Computed values

Be2 Ce1 N1 Pt2 in I4/mmm / DFT-r2SCAN / ρ: 11.05 g/cm^3 / energy relative to the most stable decomposition products: 2 meV/atom / cohesive energy E<sub>c</sub>: 5.77 eV/atom / DOS at E<sub>F</sub>: 0.28 per eV per atom
1T-PtSe<sub>2</sub> in P-3m1 / optB86b-vdW / ρ: 9.49 g/cm^3 / energy relative to the most stable decomposition products: -91 meV/atom / DOS at E<sub>F</sub>: 0.26 per eV per atom; vs measured: density = 9.53 g/cm³
Ag3 P1 S4 in Pmn2<sub>1</sub> / r2SCAN+rVV10 / ρ: 4.80 g/cm^3 / energy relative to the most stable decomposition products: -16 meV/atom / cohesive energy E<sub>c</sub>: 3.42 eV/atom
Ge1 Na2 O6 U1 in P2<sub>1</sub>/m / r2SCAN+rVV10 / ρ: 5.14 g/cm^3 / energy relative to the most stable decomposition products: 64 meV/atom / cohesive energy E<sub>c</sub>: 5.44 eV/atom
Co5 Mg1 Y12 in Immm / DFT-r2SCAN / ρ: 5.05 g/cm^3 / energy relative to the most stable decomposition products: 7 meV/atom / cohesive energy E<sub>c</sub>: 4.23 eV/atom / DOS at E<sub>F</sub>: 0.76 per eV per atom
beta-NiAl / DFT-r2SCAN / ρ: 6.06 g/cm^3 / energy relative to the most stable decomposition products: -55 meV/atom / cohesive energy E<sub>c</sub>: 4.80 eV/atom / DOS at E<sub>F</sub>: 0.39 per eV per atom; vs measured: density = 5.86 g/cm³
Bi4 In1 S2 Se5 in C2/m / r2SCAN+rVV10 / ρ: 7.20 g/cm^3 / energy relative to the most stable decomposition products: 71 meV/atom / cohesive energy E<sub>c</sub>: 3.14 eV/atom / DOS at E<sub>F</sub>: 0.51 per eV per atom
Lu3Ga5O12 in Ia-3d / DFT-r2SCAN / ρ: 7.85 g/cm^3 / energy relative to the most stable decomposition products: -24 meV/atom / cohesive energy E<sub>c</sub>: 5.85 eV/atom